First-principles data

Task: estimate the DFT (r2SCAN) result for chlorine substituting for oxygen in amorphous indium gallium zinc oxide (In:Ga:Zn = 1:1:2) (O site whose first shell was Zn (1.94, 2.00 Å), In (2.12 Å) and Ga (2.14 Å), electron chemical potential at the CBM, atomic chemical potentials set by ½Cl2 and ½O2) (remark: a learned potential made the glass; not checked against measurements; one site in one model; includes a lasting rearrangement of the glass).
Answer: defect formation energy, q = +1 1.13 eV

Q: What does rev-vdW-DF2 give for Ti(cyclo[CCHCHCHCH])(CH3)2Cp adsorbed on Si/Ti-terminated C54-TiSi2(131) (axes a < b < c) (remark: this method missed its lab check; an adsorbate's ring lies on the surface, and has nearly left its metal)?
A: The formation energy E_f with respect to solid titanium and gaseous CH4 and H2 is 9.74 eV.

Q: What does RPBE//rev-vdW-DF2 give for Al(N(CH3)3) adsorbed on Al-terminated Ni2Al3(10-11) (remark: the same calculation in rev-vdW-DF2 missed its lab check)?
A: The formation energy (reference phases: Al(s), CH4(g), NH3(g), H2(g)) is 2.56 eV.

Q: What does r²SCAN+rVV10//rev-vdW-DF2 give for AlCl2 on the (001) face of Al/Cu-terminated η2-CuAl in the b < c < a setting (remark: the same calculation in rev-vdW-DF2 missed its lab check)?
A: The formation energy E_f with respect to solid aluminum and gaseous HCl and H2 is -3.40 eV.

Q: What does HISS give for interstitial H near the Ge(001)/SiO2 interface (0.4 Å into the amorphous SiO2 from interface 2, bonded to 1 O at charge +1, bonded to 1 O at charge -1, Fermi level at the VBM of Ge, against H2 molecules) (remark: one site in one model; the H stays a proton, with its electrons on the stack's own atoms; not checked against measurements)?
A: The formation energy (q = 0) is 0.96 eV.

Q: What does r²SCAN+rVV10//rev-vdW-DF2 give for H adatom on CsCl-type RuSi(110) with a mixed Ru/Si termination and a preadsorbed Cl coverage of 3.1 nm⁻² (0.97 nm² surface supercell) (remark: the same calculation in rev-vdW-DF2 missed its lab check on clean surfaces)?
A: The formation energy E_f with respect to gaseous H2 is -0.34 eV and the adsorption energy difference from the bare surface (positive if weaker) is -0.06 eV.

Task: estimate the rev-vdW-DF2 result for Ru(CH3NC(CH3)NCH2)(Me-amd) adsorbed on Al/Ru-terminated RuAl(110) (Me-amd: N,N'-dimethylacetamidinate) (remark: this method missed its lab check).
Answer: formation energy (reference phases: Ru(s), CH4(g), NH3(g), H2(g)) 6.76 eV

Q: What does hybrid DFT (HSE06) give for an Al vacancy near the SiO2/polar-Al0.25Ga0.75N interfaces (0.6 Å into the Al0.25Ga0.75N from interface 1, the metal face, (0001), of Al0.25Ga0.75N against SiO2, at a site bonded to 3 N + 1 O, Fermi level at the VBM of Al0.25Ga0.75N, against fcc Al) (remark: one site in one model; a broken-symmetry spin state; a hybrid's energy for a metal is a doubtful reference; not checked against measurements)?
A: The formation energy (q = 0) is 7.84 eV.

Task: estimate the r²SCAN+rVV10//rev-vdW-DF2 result for adsorbed SiH3SiH2 on the Co/Si-terminated (100) surface of CoSi at a cyclopentadienyl precoverage of 1.9 nm⁻² (1.56 nm² surface supercell) (remark: the same calculation in rev-vdW-DF2 missed its lab check on clean surfaces; the slab's lower magnetic state isn't used).
Answer: reaction energy of formation from gaseous SiH4 and gaseous H2 -2.80 eV

Q: What does optB88-vdW//rev-vdW-DF2 give for SiBrN(CH3)2 adsorbed on Si-terminated Mo5Si3(110) (remark: the same calculation in rev-vdW-DF2 missed its lab check)?
A: The formation energy with gas-phase CH4, NH3, SiH4, HBr and H2 molecules as reference is -0.69 eV.

Task: estimate the optB88-vdW//rev-vdW-DF2 result for CHCHCHC adsorbed on Ir(111) already carrying 5.8 O adatoms per square nanometre (1.03 nm² surface supercell) (remark: the same calculation in rev-vdW-DF2 missed its lab check on clean surfaces).
Answer: reaction energy of formation from gaseous CH4 and gaseous H2 4.24 eV and adsorption energy difference from the bare surface (positive if weaker) 0.51 eV

Q: What does DFT (r2SCAN) give for a Si vacancy near the interface of a HfO2/SiO2 bilayer on Si0.75Ge0.25(001) strained to match Si (7.3 Å into the Si0.75Ge0.25 from interface 4, the lower (001) face of Si0.75Ge0.25 against SiO2, at a site bonded to 1 Ge + 3 Si, Fermi level at the VBM of Si0.75Ge0.25, against Si) (remark: one site in one model; includes a wider rearrangement of the stack; the carrier is trapped on other atoms nearby; not checked against measurements)?
A: The formation energy (q = +1) is 3.56 eV.

Q: What does hybrid DFT (HSE06) give for a V_Si defect in the near-interface region of SiO2-on-Si0.75Ge0.25(001) with Si0.75Ge0.25 pseudomorphically strained to Si (0.9 Å from interface 1 on the Si0.75Ge0.25 side, 2×O + 2×Si neighbours, ε_F at the Si0.75Ge0.25 VBM, vs. Si) (remark: one site in one model; the defect moves or rebonds away from this site; includes a wider rearrangement of the stack; not checked against measurements)?
A: The formation energy (q = -1) is 2.25 eV.

Task: estimate the optB88-vdW//rev-vdW-DF2 result for atomic O adsorbed on Al-terminated D023-ZrAl3(110) (remark: the same calculation in rev-vdW-DF2 missed its lab check).
Answer: reaction energy of formation from gaseous H2O and gaseous H2 -2.05 eV

Q: What does DFT (r2SCAN) give for an N vacancy near the Si3N4/polar-GaN interfaces (1.8 Å into amorphous Si3N4 from interface 2 (N face, (000-1), of GaN), site bonded to 3 Si, E_F at the GaN VBM, relative to N2 molecules) (remark: one site in one model; not checked against measurements)?
A: The formation energy (q = +3) is -0.12 eV, the formation energy (q = +2) is 0.30 eV, the formation energy (q = +1) is 1.35 eV, the formation energy (q = 0) is 3.78 eV and the formation energy (q = -1) is 5.04 eV.

Task: estimate the DFT (r2SCAN) result for interstitial H near the Si(001)/HfO2 interface (0.5 Å into the Si from interface 2, the lower (001) face of Si against HfO2, bonded to 1 O at charge +1, bonded to 2 Hf at charge -1, Fermi level at the VBM of Si, against H2 molecules) (remark: one site in one model; not checked against measurements).
Answer: formation energy (q = 0) 1.50 eV

Task: estimate the hybrid DFT (HSE06) result for N-doped amorphous Ga-Zn-O (one N_O, Ga:Zn = 2:1) (on a threefold O site with Ga (1.82, 1.95 Å) and Zn (1.98 Å) neighbors in the defect-free host, Fermi energy at the conduction band edge, with respect to ½N2 and ½O2) (remark: a learned potential made the glass; not checked against measurements, and a related check on crystals missed; a single hole may be bound too weakly; one site in one model).
Answer: defect formation energy, q = 0 4.33 eV

Q: What does RPBE//rev-vdW-DF2 give for NH2NH on the (0001) surface of ruthenium precovered with 5.9 C2H5 species per nm² (1.02 nm² surface supercell) (remark: the same calculation in rev-vdW-DF2 missed its lab check on clean surfaces)?
A: The reaction energy of formation from gaseous NH3 and gaseous H2 is 2.30 eV and the adsorption energy difference from the bare surface (positive if weaker) is 1.21 eV.

Q: What does rev-vdW-DF2 give for SiH3 adsorbed on Ni-terminated δ-Ni2Si(100) (axes b < a < c) precovered with 5.7 CO per nm² (1.05 nm² surface supercell) (remark: this method missed its lab check on clean surfaces; the layer rearranges into a higher form than its reference, and a lower one may exist)?
A: The reaction energy of formation from gaseous SiH4 and gaseous H2 is -1.13 eV and the adsorption energy difference from the bare surface (positive if weaker) is 0.74 eV.

Q: What does optB88-vdW//rev-vdW-DF2 give for CH3CH2CH adsorbed on Al/Cu-terminated θ-CuAl2(101) (remark: the same calculation in rev-vdW-DF2 missed its lab check)?
A: The reaction energy of formation from gaseous CH4 and gaseous H2 is 2.24 eV.

Q: What does HSE06+D3(BJ) give for interstitial H near the interface of amorphous HfO2 on monolayer MoS2 (0.4 Å into the monolayer MoS2 from interface 2, bonded to 1 O at charge +1, bonded to 1 Hf at charge -1, Fermi level at the VBM of monolayer MoS2, against H2 molecules) (remark: one site in one model; not checked against measurements)?
A: The formation energy (q = +1) is -2.87 eV, the formation energy (q = 0) is 1.40 eV and the formation energy (q = -1) is 3.15 eV.

Task: estimate the HISS result for V_Si near the Al2O3/Si(001) interface (4.6 Å into the Si from interface 1, upper (001) face of Si against Al2O3, site bonded to 4 Si, E_F at the Si VBM, vs. Si) (remark: one site in one model; the defect moves or rebonds away from this site; a nearby site is lower; a lower state of another sort isn't counted; not checked against measurements).
Answer: formation energy (q = -2) 5.84 eV

Task: estimate the DFT (r2SCAN) result for oxygen interstitial close to the amorphous HfO2/amorphous In3GaZn2O8 interface (a-HfO2, 5.9 Å from interface 1, bonding 2 Hf + 1 O (charge +2) / 3 Hf (charge -2), E_F = E_v of a-In3GaZn2O8, vs. the O2 molecule) (remark: one site in one model; includes a wider rearrangement of the stack; the defect moves or rebonds away from this site; not converged with the cell's size; its depth differs with its charge; not checked against measurements).
Answer: formation energy (q = -2) 1.46 eV

Q: What does hybrid DFT (HSE06) give for interstitial O near the interface of SiO2 on Si0.5Ge0.5(001) strained to Si (7.0 Å into the Si0.5Ge0.5 from interface 2, bonded to 2 Si at charge 0, Fermi level at the VBM of Si0.5Ge0.5, against O2 molecules) (remark: one site in one model; not converged with the cell's size; not checked against measurements)?
A: The formation energy (q = 0) is -2.86 eV.